Calculated properties

Crystal, Space group, Method, Volume per atom [Å3/atom]
B1 Be3 Si2 Zr3, No. 63, r²SCAN, 14